Calculated properties

InGaAl2Sb4 (P222) was studied in r2SCAN, where its cell parameter a equals 3.193 Å, its b-axis lattice constant equals 7.801 Å and its cell length c equals 7.889 Å.

C$_{N}$ in TiN (1 in 16) was studied in PBEsol, where its cell parameter a equals 4.210 Å, its avg. dopant–NN distance (6 neighbors) equals 2.090 Å and its relative variation of the volume per atom equals 0.412 %.

Within PBEsol, Ti$_3$IrSi$_4$ (Pm, no. 6) is found to have a cell parameter a of 4.899 Å, a b-axis lattice constant of 3.766 Å, a cell length c of 6.138 Å and a β angle of the conventional unit cell of 91.59 degrees.

Within r2SCAN+D3(BJ), Br$_{Te}$ in BiSbSe$_2$Te (R3m, no. 160) (1 in 7) is found to have a cell parameter a of 4.210 Å, a cell length c of 29.41 Å, an avg. dopant–NN distance (3 neighbors) of 3.075 Å and a relative variation of the volume per atom of 0.746 %.

Mn$_{Cd}$ in CdTe (1 in 16) was studied in PBEsol, where its cell parameter a equals 6.477 Å, its avg. dopant–NN distance (4 neighbors) equals 2.687 Å and its relative variation of the volume per atom equals -0.896 %.

B$_{C}$ (site 1 of 2) in SiC (Cmc2$_1$, no. 36) (under +2% of biaxial strain in the (11-20) plane, 1 in 16) was studied in PBEsol, where its cell parameter a equals 3.068 Å, its b-axis lattice constant equals 5.441 Å, its cell length c equals 10.28 Å, its avg. dopant–NN distance (4 neighbors) equals 1.966 Å and its relative variation of the volume per atom equals 0.213 %.

Experimentally, GaSe (P63mc) has a = 3.755, c = 31.99 Å (δ, single crystal, X-ray diffraction). Experimentally, GaSe (phase not stated) has a density of 5.03 g/cm³ (298 K). Within PBE+D3(BJ), δ-GaSe (P63mc) is found to have a cell parameter a of 3.773 Å, a cell length c of 31.78 Å, a ρ of 5.043 g/cm³, a ⟨d$_{NN}$⟩ of 2.460 Å and a mean interlayer d-spacing of 7.945 Å.

P$_{S}$ (site 2 of 5) in TiSn$_2$S$_5$Se (P3m1, no. 156) (1 in 20) was studied in PBE+D3(BJ), where its cell parameter a equals 3.594 Å, its cell length c equals 17.38 Å, its avg. dopant–NN distance (3 neighbors) equals 2.590 Å and its relative variation of the volume per atom equals -0.363 %.

Al$_{Ga}$ in Ga$_4$AsN$_3$ (P-43m, no. 215) (1 in 16) was studied in PBEsol, where its cell parameter a equals 4.793 Å, its avg. dopant–NN distance (4 neighbors) equals 2.035 Å and its relative variation of the volume per atom equals -0.378 %.

N$_{O}$ in Cs$_3$CuO (P6$_3$/mmc, no. 194) (1 in 6) was studied in PBEsol, where its cell parameter a equals 7.810 Å, its cell length c equals 6.980 Å, its avg. dopant–NN distance (6 neighbors) equals 2.861 Å and its relative variation of the volume per atom equals 1.260 %.

Experiment gives InP3 (R-3m) a = 7.449, c = 9.885 Å. InP$_3$ (R-3m, no. 166) was studied in PBE, where its cell parameter a equals 7.521 Å and its cell length c equals 10.18 Å.

Within LDA, O substituting for N (site 4 of 4) in WMoN2 (P3m1) (6.25% O) is found to have a cell parameter a of 2.818 Å, a cell length c of 11.36 Å, an avg. dopant–NN distance (6 neighbors) of 2.193 Å and a relative variation of the volume per atom of 0.254 %.

Within PBEsol, Ag$_{Cu}$ in Cu (1 in 27) is found to have a cell parameter a of 3.589 Å, an avg. dopant–NN distance (12 neighbors) of 2.579 Å and a relative variation of the volume per atom of 1.858 %.

Within r2SCAN, CaPbMo$_2$O$_8$ (I-4, no. 82) is found to have a cell parameter a of 5.348 Å and a cell length c of 11.74 Å.

Within PBE+D3(BJ), NbNBr (P3m1, no. 156) is found to have a cell parameter a of 3.306 Å, a cell length c of 5.516 Å, a ρ of 5.941 g/cm³, a ⟨d$_{NN}$⟩ of 2.275 Å and a mean interlayer d-spacing of 5.516 Å.

P$_{Si}$ in ordered Sn$_{0.25}$Si$_{0.25}$Ge$_{0.5}$ (Pmm2, no. 25) (12.5% P) was studied in PBEsol, where its cell parameter a equals 4.144 Å, its b-axis lattice constant equals 4.127 Å, its cell length c equals 5.837 Å, its avg. dopant–NN distance (4 neighbors) equals 2.526 Å and its relative variation of the volume per atom equals 0.359 %.